YLiRb2F6 (Fm-3m, #225) | LDA | mean electronic relative permittivity: 2.285 | long-wavelength refractive index (mean over directions): 1.512 | birefringence (extraordinary less ordinary index): 0.000
Al2ZnSe4 (P-42m, #111), uniaxial ε_[110] = +1.5%, ε_⊥ = 0 | EV93 | mean electronic relative permittivity: 5.711 | long-wavelength refractive index (mean over directions): 2.390
GaCsGeSeS3 (P1, #1) | r2SCAN+D3(BJ)-ATM | mean electronic relative permittivity: 5.065 | long-wavelength refractive index (mean over directions): 2.251
Mg2LiNTe (P4/mmm, #123) | HLE16 | mean electronic relative permittivity: 7.141 | long-wavelength refractive index (mean over directions): 2.672
BaAg2SiS3Se (Cm) | PBEsol (remark: doubtful) | mean electronic relative permittivity: 7.037 | long-wavelength refractive index (mean over directions): 2.653
Na2RbTeH (P4/mmm, #123) | PBEsol | mean electronic relative permittivity: 4.652 | long-wavelength refractive index (mean over directions): 2.157 | birefringence (extraordinary less ordinary index): 0.091
SrBaSi8O18 (P312, #149) | r2SCAN+D3(BJ)-ATM | mean electronic relative permittivity: 2.718 | long-wavelength refractive index (mean over directions): 1.649 | birefringence (extraordinary less ordinary index): -0.020
Mg2Sn2Se3Te (Cm) | r²SCAN (remark: doubtful) | mean electronic relative permittivity: 14.19 | long-wavelength refractive index (mean over directions): 3.767